Computed values

Formula; Space group; Case; Method; Remark; Result
α-Al2O3; -; oxygen vacancy adjacent to substitutional silicon on the aluminum site, charge -1, atom: O with 1 Si at 1.84 Å and 3 Al at 1.86 to 2.14 Å, 1.8 Å from the defect; PBEsol ΔSCF on r2SCAN geometries; such values missed their lab check; O 1s BE shift vs. pristine crystal -0.05 eV
a-InZnO (In:Zn = 1:3); -; "O atom (neighbours Zn at 2.05 Å (which has 4 O), Zn at 2.05 Å (4 O), Zn at 2.13 Å (3 O), In at 2.16 Å (5 O); 1.91 Å from the defect) at an O vacancy (charge 0; the missing O was bonded to 1 In and 3 Zn; nearest metals Zn at 1.4 Å, Zn at 1.8 Å, In at 2.0 Å, Zn at 2.5 Å and Zn at 3.1 Å)"; r2SCAN ΔSCF; "not checked against measurements; a learned potential made the glass; the structure isn't a minimum in HSE06"; XPS chemical shift ΔEb of the O 1s level relative to its mean in the defect-free film -0.16 eV
amorphous Ga-Zn oxide (Ga:Zn = 5:1); -; "O atom (neighbours Ga at 1.85 Å (which has 4 O), Ga at 1.96 Å (4 O), Zn at 2.01 Å (4 O), Ga at 2.25 Å (5 O); 3.12 Å from the defect) at an O vacancy (charge +2; the missing O was bonded to 1 Ga and 2 Zn; nearest metals Ga at 2.3 Å, Zn at 2.9 Å, Ga at 2.9 Å, Zn at 2.9 Å and Ga at 3.3 Å)"; HSE06 ΔSCF on r2SCAN geometries; "not checked against measurements; a learned potential made the glass; without the cell's charged background, about 0.2 eV higher per unit of positive charge"; XPS chemical shift ΔEb of the O 1s level relative to its mean in the defect-free film 0.79 eV
amorphous multicomponent oxide with In, Ga and Zn cations in a mole ratio of 1:3:6; -; O atom (of those within 4 Å) whose 1s level changes most at an O vacancy holding two H (charge 0); r2SCAN ΔSCF; "not checked against measurements; a learned potential made the glass; some sites include a lasting rearrangement of the glass"; "mean O 1s core-level binding-energy shift over 4 sites (relative to the O mean in the defect-free film) 0.07 eV; minimum ΔEB(O 1s) over 4 sites, referenced to the mean for O in the defect-free film -0.58 eV; shift in O 1s core-electron binding energy (ΔCEBE) from the O average of the film without defects, maximum of 4 sites 0.64 eV; dispersion (1 s.d.) of oxygen 1s core-level shifts among 4 sites 0.51 eV"
low quartz (SiO2); -; hydrogen interstitial adjacent to substitutional aluminum on the silicon site, charge 0, atom: O with 1 Si at 1.59 Å and 1 Al at 1.69 Å, 1.7 Å from the defect; r2SCAN ΔSCF; such values missed their lab check; "O 1s BE shift vs. pristine crystal -1.15 eV; O 1s initial-state CLS vs. defect-free bulk -1.06 eV; final-state contribution to the O 1s core-level shift relative to the perfect crystal -0.09 eV"
amorphous In-Ga-Zn oxide (In:Ga:Zn = 4:2:3); -; O atom (neighbours Ga at 1.82 Å (which has 4 O), In at 2.06 Å (5 O), Zn at 2.11 Å (5 O)), defect-free, quenched sample 6; LAK ΔSCF on r2SCAN geometries; "not checked against measurements; a learned potential made the glass"; XPS chemical shift ΔEb of the O 1s level relative to its mean in the defect-free film -0.42 eV
TiN(111)/orthorhombic Hf0.5Zr0.5O2/TiN(111) stack with 5.6 additional O atoms per nm²; -; "O atom (bonded to 2 Zr at 2.08 to 2.28 Å and 2 Hf at 2.16 to 2.21 Å; 2.4 Å from the defect's centre; 4.1 Å into the orthorhombic Hf0.5Zr0.5O2 from the electrode's outer plane that the polarization points away from) at an O vacancy (3.8 Å into the orthorhombic Hf0.5Zr0.5O2 from the electrode's outer plane that the polarization points away from) in a stack"; r2SCAN ΔSCF; "atoms' shifts narrowly missed their lab check; one small model of the interface; the oxide has a head-to-head domain wall"; ΔBE (O 1s, same atom, with defect minus without) 0.08 eV
cubic Y2O3; Ia-3; oxygen self-interstitial adjacent to the oxygen self-interstitial, charge -2, atom: O with 1 O at 1.49 Å and 3 Y at 2.21 to 2.40 Å, part of the defect; HSE06 ΔSCF on r2SCAN geometries; such values missed their lab check; O 1s BE shift vs. pristine crystal 2.28 eV
(100)-oriented Si0.5Ge0.5 in the 2×1 dimer reconstruction with one chemisorbed H at every dimer atom; -; "O atom (in C7H7O; bonded to C, and to Si of the surface) of reacted benzaldehyde (turned into C7H7O (with H from the slab, on Si)), surface coverage 0.82 nm⁻²"; r2SCAN ΔSCF on r2SCAN+rVV10 geometries; "not checked against measurements; one random arrangement of the alloy; other products may be lower"; "core-level O 1s binding-energy shift (relative to O bonded to C in gaseous benzaldehyde) -0.99 eV; initial-state part of the O 1s shift (relative to O bonded to C in gaseous benzaldehyde) 0.65 eV; final-state (screening) part of the O 1s shift (relative to O bonded to C in gaseous benzaldehyde) -1.64 eV"
a-InZnO (In:Zn = 5:1); -; O atom (neighbours In at 2.07 Å (which has 6 O), In at 2.07 Å (6 O), In at 2.15 Å (6 O)), defect-free quenched configuration #2; r2SCAN ΔSCF; "not checked against measurements; a learned potential made the glass"; XPS chemical shift ΔEb of the O 1s level relative to its mean in the defect-free film -0.22 eV
clean Cu(111) surface; -; O atom (bonded to H and C) of intact adsorbed CF3COOH, surface coverage 1.14 nm⁻²; PBEsol ΔSCF on r2SCAN+rVV10 geometries; not checked against measurements; ΔBE(O 1s) vs. O bonded to H and C in CF3COOH(g), bare-surface work function added -2.84 eV
bare (010) surface of NiSi (space group Pnma, b < a and b < c); -; "O atom (bonded to C, and to Si of the surface; O-C 1.26 Å, O-surface Si 1.81 Å) of intact adsorbed Mo(CO)6, surface coverage 0.89 nm⁻²"; RPBE ΔSCF on r2SCAN+rVV10 geometries; "not checked against measurements; the thin slab distorts; the surface is metastable, as it has a lower form; at best metastable, as a reacted form is lower; a bond of the surface opens"; O 1s XPS chemical shift (work function of the adsorbate-free surface added) from O bound to C in gas-phase molybdenum hexacarbonyl -2.62 eV
a-ZrO2/a-Al2O3 stack; -; "O atom (bonded to 2 Al at 1.75 to 1.81 Å and 1 Zr at 2.11 Å; 2.2 Å from the defect's centre; 1.2 Å into the amorphous Al2O3 from the interface) at interstitial H (charge -1; 0.1 Å into the amorphous Al2O3 from the interface) in a stack"; r2SCAN ΔSCF on HSE06 geometries; "atoms' shifts narrowly missed their lab check; one small model of the interface"; ΔBE (O 1s, same atom, with defect minus without) -0.71 eV
Ir(111), with a quarter layer of O in fcc hollows (2×2); -; "O atom (in C10H10Co2O4; bonded to C; O-C 1.15 Å; one of 2 alike) of reacted dicobalt hexacarbonyl tert-butylacetylene (split into C10H10Co2O4 (on Ir), CO (on Ir and O) and CO2 (with O from the slab, with no bond to the surface)), coverage 0.98 per nm²"; r2SCAN ΔSCF on r2SCAN+rVV10 geometries; "not checked against measurements; other products may be lower"; "core-level O 1s binding-energy shift (relative to O bonded to C in gaseous CCTBA, after adding the adsorbate-free surface's work function) -1.81 eV; initial-state part of the O 1s shift (relative to O bonded to C in gaseous CCTBA, after adding the adsorbate-free surface's work function) 0.46 eV; final-state (screening) part of the O 1s shift (relative to O bonded to C in gaseous CCTBA, after adding the adsorbate-free surface's work function) -2.27 eV"
InGaZnO4; P2/m; Sn on Ga's site next to Zn on Ga's site, Ga and Zn ordered in rows, charge 0, atom: O with 3 Zn at 1.99 to 2.05 Å and 1 Sn at 2.07 Å, 2.0 Å from the defect; r2SCAN ΔSCF; such values missed their lab check; "O 1s binding energy shift with respect to the corresponding site in the pristine bulk 0.15 eV; O 1s binding energy minus its site-averaged value in the defect-free lattice 0.22 eV; initial-state contribution to the O 1s core-level shift relative to the same site in the perfect crystal 0.25 eV; ΔEB(O 1s) due to final-state effects (vs. the same site in the pristine host) -0.10 eV"
amorphous multicomponent oxide with In, Ga and Zn cations in a mole ratio of 1:1:2; -; "O atom (neighbours Zn at 1.88 Å (which has 4 O), Zn at 1.94 Å (4 O), Zn at 2.00 Å (4 O); 1.52 Å from the defect) at an O vacancy holding one H (charge -1; as H on metal; the missing O was bonded to 1 Ga and 2 Zn; nearest metals Zn at 1.6 Å, Zn at 1.9 Å, Ga at 2.0 Å, Zn at 2.9 Å and Ga at 3.3 Å)"; HSE06 ΔSCF on r2SCAN geometries; "not checked against measurements; a learned potential made the glass; it may ionize in a larger cell; metals trap two of the electrons, and in HSE06 such forms are almost never as stable as charge +1; without the cell's charged background, about 0.2 eV higher per unit of positive charge"; XPS chemical shift ΔEb of the O 1s level relative to its mean in the defect-free film -1.46 eV